{"formula": "CdZn3S4", "sg": "P-43m", "xc": "GGA-PBEsol", "ΔEf [eV per atom]": -0.75}
{"formula": "W2Mo2S5Se3", "sg": "P3m1", "xc": "RPBE", "remark": "doubtful: it includes the strain energy of another functional's geometry", "ΔEf [eV per atom]": -0.63}
{"formula": "Pb4AlGa3Si4H4", "sg": "P3m1", "xc": "MACE-MPA-0 (machine-learned potential)", "remark": "doubtful: it relaxed to a cell whose proportions differ from the given one's by over 8%", "ΔEf [eV per atom]": 0.20}
{"formula": "ZrSn3Se8", "sg": "R-3m", "xc": "PET-OMat-S (machine-learned potential)", "ΔEf [eV per atom]": -0.55}